Simulation summary

formula & symmetry & case & theory & remark & result \\
\hline
interstitial O2 molecule in a-InGaZnO of composition In:Ga:Zn = 2:1:3 & - & at a site beside a void where it rests at charge 0 as a triplet O2 molecule, with O bonded to Zn at 2.36 Å, Zn at 2.43 Å, and O bonded to Zn at 2.20 Å & HSE06 & a learned potential made the glass; not checked against measurements, and a related check on crystals missed; one site in one model; includes a lasting rearrangement of the glass & transition level below conduction band (-1/-2) 1.09 eV \\
protolytic elimination of CH4 from Al(CH3O)2(CH3) + CH3OH to form Al(CH3O)3 in the gas phase & - & - & PBE0-D3(BJ)//ωB97X-D3(BJ) & the same calculation in ωB97M-V missed its lab check on activation energies & activation enthalpy at 298 K (from separated reactants, singlet path) -17.8 kJ/mol \\
tungsten(VI) oxide & No. 14 & Mn_i center, using elemental reference phases for the atomic chemical potentials & HSE06 & a lower state may be missing; an unsure finite-size correction; a hybrid suits this metal reservoir poorly; not checked against measurements & formation energy with Fermi level at valence band top (charge +7) -12.50 eV \\
Ga-Zn-O in the amorphous phase (Ga:Zn at. ratio 1:5) & - & Zn atom (bonded to 4 O at 1.91 to 2.40 Å), quenched structure 5, no defects & r2SCAN & such values missed their lab check; a learned potential made the glass & quadrupole coupling C_Q of ⁶⁷Zn 44.0 MHz; field-gradient asymmetry η 0.23 \\
CuInP2S6-type monolayer of CuBiP2Se6 & - & coherent switching, fixed cell, transition state & r2SCAN+rVV10 & not checked against measurements & shortest Bi-Se distance (Bi with 6 neighbors) 2.88 Å; longest Bi-Se distance (Bi with 6 neighbors) 3.02 Å; shortest Cu-Se distance (Cu with 6 neighbors) 2.42 Å; longest Cu-Se distance (Cu with 6 neighbors) 3.37 Å \\
amorphous In-Ga-Zn-O (In:Ga:Zn = 1:2:1) & - & H on metal at an O vacancy holding one H (charge -1; with two electrons trapped on metals) & LAK on r2SCAN geometries & such values missed their lab check, which had only other elements; a learned potential made the glass; some sites may ionize in a larger cell; some sites aren't minima in HSE06; some sites include a lasting rearrangement of the glass; most sites are probably less stable than at charge +1 & size of the quadrupole coupling C_Q of ²H (mean over the 5 sites where it's bonded to 1 Ga and 1 Zn) 0.079 MHz; size of the quadrupole coupling C_Q of ²H (mean over the 6 sites where it's bonded to 1 In and 1 Zn) 0.062 MHz \\
SiHCl2 adsorbed on Ni-terminated δ-Ni2Si(100) (axes b < a < c) precovered with 5.7 Cl per nm² & - & 1.05 nm² cell & RPBE//rev-vdW-DF2 & the same calculation in rev-vdW-DF2 missed its lab check on clean surfaces; the layer rearranges into a higher form than its reference, and a lower one may exist & formation energy (against HCl(g), SiH4(g) and H2(g)) -1.44 eV; change in adsorption energy from the clean surface (positive if weaker) 0.89 eV \\
reaction Ti(N(CH3)2)2Cl2* → Ti(N(CH3)2)2Cl* + Cl* on Si-terminated C54-TiSi2(111) precovered with 17.6 Ti per nm² & - & surface cell area 1.36 nm² & r2SCAN+rVV10//rev-vdW-DF2 & the same calculation in rev-vdW-DF2 missed its lab check on clean surfaces' barriers; the program warned about an electronic state & energy of the transition state relative to the gas-phase reactant -4.61 eV; energy of the transition state less that on the clean surface, both relative to the gas -3.72 eV \\
hydroxylated α-Al2O3(0001), with 15.3 bridging OH per nm² & - & band of the C-C stretch of CH bonded to two C and Hf (mixed with the bend of CH bonded to two C and Hf; C-C stretch of CH3 bonded to C; the 4th highest in wavenumber of 4 such; one mode per cell) at the reacting site after the step O-H* + Hf(MeCp)2Me(OMe) → O-Hf(MeCp)2(OMe)* + CH4, 1.4 nm² cell & PBEsol & not checked against measurements; the product may have lower forms; rough, from few k-points & infrared intensity (per cell, summed over both in-plane directions) 1.2 km/mol \\
SiO2 (amorphous, surface OH: 4.1 nm⁻²) & - & band of the Si-O stretch of OH bonded to Si (the 3rd highest in wavenumber of 3 such; one mode per cell) at the reacting site after the step (O)2Hf(NEtMe)2* + H2O → (O)2Hf(NEtMe)(OH)* + HNEtMe (earlier: Hf(NEtMe)4 binds at O-H and loses NEtMe as HNEtMe, then the grafted group loses NEtMe as HNEtMe to another O-H), cell area 1.5 nm² & r2SCAN+rVV10 & such values missed their lab check in r2SCAN+rVV10; one small patch, and a learned potential made the glass; the product may have lower forms & harmonic wavenumber 903 cm-1; harmonic wavenumber with D in place of H 904 cm-1 \\
β-Si3N4(10-10) covered with NH2 (4.5 nm⁻²) and NH (4.5 nm⁻²) & - & band of the symmetric N-H stretch of weakly hydrogen-bonded NH2 bonded to Si (one mode per cell) at the reacting site after the step N-H* + HfCl4 → N-HfCl3* + HCl, cell area 1.3 nm² & PBEsol & such values missed their lab check in r2SCAN+rVV10; the product may have lower forms & harmonic wavenumber 3312 cm-1 \\
titanium mononitride & No. 225 & vacancy-assisted nickel migration, Ti-site substitutional–vacancy pair, vacancy also on the Ti site & r2SCAN & - & Bader charge of Ni (in the lowest state) 1.07 e; magnetic moment of Ni (in the lowest state) 1.46 μB; relaxation volume (in the lowest state) -3.7 Å³; shortest Ni-N distance (in the lowest state) 2.12 Å \\
N at the symmetric Σ11 (332)[1-10] tilt GB in face-centered cubic Cu & - & interstitial, 0.83 solute atoms/nm² & LAK + Landauer transport & the same calculation in r2SCAN missed its lab check on pure metals' clean boundaries; may not be converged & specific resistance added to the clean boundary's 0.098 fΩ m²; specific resistance 0.284 fΩ m²; mean electron reflection probability 24.2 %; Landauer conductance per area 0.8494 ×10¹⁵ S/m² \\
Si dangling-bond defect of the Si_2O≡Si type near the interface of HfO2 on Si(001) & - & 0.4 Å into the Si from interface 1, the upper (001) face of Si against HfO2, total charge 0, reaction: Si• + H2 → Si-H + H & HISS & one path at one site in one model; an end point may not be fully relaxed; the same calculation in HSE06 missed its lab check & reaction energy from separated reactants to separated products 0.85 eV \\
Al2SiO5 on GaN(0001) & - & N atom (bonded to 3 Ga at 1.90 to 1.92 Å and 1 Al at 2.06 Å; 3.3 Å from the defect's centre; 1.0 Å into the GaN from the interface at the N face (000-1) of GaN) at an N dangling bond (backed by three Ga) with S in place of the N (charge 0; 0.6 Å into the GaN from the interface at the N face (000-1) of GaN) in a stack & HSE06 ΔSCF & atoms' shifts narrowly missed their lab check; one small model of the interface & core-level N 1s binding-energy shift (relative to the same atom without the defect) -0.05 eV \\
niobium trialuminide & No. 139 & Bi_Nb center & RPBE on r2SCAN geometries & not checked against measurements & solution energy (against bulk Bi and bulk Nb) 5.52 eV \\
initially clean W(110) with 3.5 Cl atoms added per nm² & - & recoil ejection of WCl from the surface, kick along the outward normal to the group WCl as a whole with ligands that it shared with its neighbours, which has 10 W-W and 2 Cl-W bonds to the surface and whose W lies 1.91 Å below the highest atom, 0.85 nm² cell at 0 K & r2SCAN molecular dynamics & this method missed its lab check on differences between elements' cohesive energies; the threshold for a recoil of one of its atoms alone could be quite different & threshold recoil energy 12.1 eV; ratio of the threshold recoil energy to the frozen-atom removal energy 1.12 \\
adsorbed rhenium cluster of 2 atoms on clean RuAl(110) & - & most stable structure located, not reacted with the substrate & RPBE & the same calculation in r2SCAN+rVV10 missed its lab check & binding energy per atom against isolated adatoms (positive if bound) 0.44 eV; energy to detach one atom as an isolated adatom 0.88 eV; energy per atom relative to the bulk metal 1.74 eV; binding energy per atom against free atoms (positive if bound) 5.31 eV \\
amorphous In-Ga-Zn-O (In:Ga:Zn = 2:3:1) & - & Zn atom (with a share of the trapped electrons; neighbours O at 2.04, 2.05 and 2.29 Å; nearest metal Ga at 2.54 Å; 1.56 Å from the defect) at an O vacancy with one H 2.5 Å away (charge -1; as H on metal; the missing O was bonded to 2 Ga and 1 Zn; the metals nearest to the vacant site are Ga at 1.4 Å, Zn at 1.6 Å, Ga at 2.9 Å, Ga at 3.4 Å and Zn at 3.4 Å) & r2SCAN & a learned potential made the glass; metals trap two of the electrons, and in HSE06 such forms are almost never as stable as charge +1 & gain of s electrons in the atom's sphere (relative to the same atom without the defect) 0.09 \\
monoclinic HfO2 & P21/c & C on O's site next to a vacancy of O, on the O site with 4 Hf neighbours at a mean 2.20 Å and the O site with 3 Hf neighbours at a mean 2.08 Å, net spin 1 μB at charge -1 and 0 μB at charge -2, in a metastable form at charge -2 & r2SCAN & - & mass-weighted displacement ΔQ between the charge states (-1/-2) 3.21 amu^½ Å; largest displacement of an atom between the charge states (-1/-2) 0.14 Å \\
aqueous reaction of HF with Si(NH2)2(OH)–NHSiH3 (a molecular model of silicon nitride) to cleave the Si–N linkage & - & etchant at 1 mol/L, no additional explicit waters, associative path & r2SCAN-D4/SMD//B3LYP-D4 & this method missed its lab check; probably overstates the barrier, as another protonated group would leave first; ωB97M-V's Si-N barriers are far below those from measured etch rates & Gibbs energy barrier at 25 °C (largest rise from the reactants or any minimum reached first) 103.5 kJ/mol; log10 of the Eyring rate per bond in s⁻¹ (25 °C, 1 mol/L of etchant) -5.3 \\
V_O near the SiO2/Si0.5Ge0.5(001) interface, Si0.5Ge0.5 strained to Si & - & 0.9 Å into the Si0.5Ge0.5 from interface 1, total charge 0, reaction: among the atoms of Si-Si + NH3, a step that breaks N-H and forms Si-H & HSE06 & one path at one site in one model; not checked against measurements & reaction energy (final less initial state) -0.38 eV \\
InGaZnO4 (R3m) with V on 11.1% of the Zn sites (1.4×10²¹ cm⁻³) & - & crystal with Ga and Zn in separate layers, periodic array of neutral dopants, at the undoped r2SCAN lattice, no spin-orbit coupling & HSE06 on r2SCAN geometries & not checked against measurements & Fermi level above the conduction band edge (undoped host with as many electrons in jellium) 1.374 eV \\
Cu2O(111) from a bare start, with 2.4 O per nm² substituted, each by 2 Cl & - & reaction O(surface) + 2 HCl(g) → 2 Cl(surface) + H2O(g), 1.24 nm² surface cell & rev-vdW-DF2//r2SCAN+rVV10 & not checked against measurements; a rebuilt layer, which a real surface needn't reach & mean reaction energy (from zero up to this coverage) -2.48 eV; mean reaction energy (from 0.8 per nm² up to this coverage) -2.21 eV \\
cadmium sulphide & No. 186 & wurtzite, uniaxial tension along [0001], all other stress components relaxed & PBEsol & - & true tensile stress (at 15% tensile strain) 10.4 GPa; true tensile stress (at 16.2% tensile strain) 10.9 GPa; true tensile stress (at 17.5% tensile strain) 11.0 GPa; true tensile stress (at 18.8% tensile strain) 10.7 GPa; true tensile stress (at 20% tensile strain) 9.61 GPa \\
hydroxylated wurtzite ZnO(0001), with 5.6 bridging OH per nm² & - & surface Zn atom (bonded to 3 O, and to Cl of the adsorbate; 1.5 Å below the adsorbate-free surface's top heavy atom) beside intact adsorbed SiH2Cl2, coverage 0.92 per nm² & r2SCAN+rVV10 & the slab has an unscreened polarization field; at best metastable, as a reacted form is lower; a bond of the surface opens & shortest bond length Zn-O 1.92 Å; longest bond length Zn-O 1.93 Å; bond length Zn-Cl (to the adsorbate) 2.46 Å \\
homogeneous gas-phase conversion of Ti(CH3)Cl3 to Ti(N(CH3)2)(CH3)Cl2 by ligand exchange with Al(N(CH3)2)3 releasing Al(N(CH3)2)2Cl & - & - & PBE0-D3(BJ)//ωB97X-D3(BJ) & not checked against measurements & reaction enthalpy at 298 K -36.1 kJ/mol \\
the gas-phase ligand exchange Mo(CH3)Cl3 + Al(CH3)3 → Mo(CH3)2Cl2 + Al(CH3)2Cl & - & - & ωB97X-D3(BJ) & - & Mo-C distance (new bond in the first product) 2.07 Å; Mo-C Mayer bond order (new bond in the first product) 1.11; Hirshfeld charge on the Mo in the first product 0.64 e; Al-Cl distance (new bond in the second product) 2.11 Å; Al-Cl Mayer bond order (new bond in the second product) 1.14; Hirshfeld charge on the Al in the second product 0.58 e \\
the reaction CoCp(CO)2* → Co(cyclo[CCHCHCHCH])(CO)2* + H* on Si-terminated CoSi2(111) precovered with 3.4 (Cp) per nm² & - & 1.49 nm² cell & optB88-vdW//rev-vdW-DF2 & the same calculation in rev-vdW-DF2 missed its lab check on clean surfaces' barriers; the barrier may be far too high, as the path may not begin at the reactant's lowest pose; the surface itself rearranges; the layer rearranges into a higher form than its reference, and a lower one may exist; the search may have missed a lower arrangement of the layer; it binds differently on the clean surface & energy of the transition state less that on the clean surface, both relative to the gas 1.55 eV \\
c-indium(III) oxide & - & Mo_In–Al_In pair, charge +1, spin 1, on the In site with 6 O at a mean 2.18 Å and the In site with 6 O at a mean 2.19 Å, about C1 symmetry, nucleus: In with 6 O at 2.13 to 2.26 Å, 3.39 Å from the atom with the most spin & r2SCAN on HSE06 geometries & rough, as it's sensitive to the k-mesh; the isotropic part lacks core polarization & isotropic ¹¹⁵In hyperfine coupling a 138 MHz; axial ¹¹⁵In hyperfine coupling b (A∥ = a + 2b) 2.19 MHz \\
AlClI2 on the Al-terminated (100) surface of NiAl & - & - & detailed balance with unit sticking on RPBE//rev-vdW-DF2 & the same calculation in rev-vdW-DF2 missed its lab check on binding energies; some starts fell apart, so it may be short-lived & log10 of the desorption rate constant in s⁻¹ (200 °C) -3.9; log10 of the desorption rate constant in s⁻¹ (300 °C) -0.2; log10 of the desorption rate constant in s⁻¹ (400 °C) 2.3 \\
amorphous In-Ga oxide (In:Ga = 1:5) & - & O atom (neighbours Ga at 1.84 Å (which has 4 O), Ga at 1.86 Å (5 O), Ga at 1.93 Å (4 O); 2.46 Å from the defect) at an O vacancy with two H 3.9 and 4.1 Å away (charge 0; as two H on metals; the missing O was bonded to 3 Ga; the metals nearest to the vacant site are Ga at 2.1 Å, Ga at 2.1 Å, Ga at 2.8 Å, Ga at 2.9 Å and Ga at 2.9 Å) & HSE06 ΔSCF on r2SCAN geometries & not checked against measurements; a learned potential made the glass; includes a lasting rearrangement of the glass & core-level O 1s binding-energy shift (relative to its element's mean in the defect-free film) -0.29 eV \\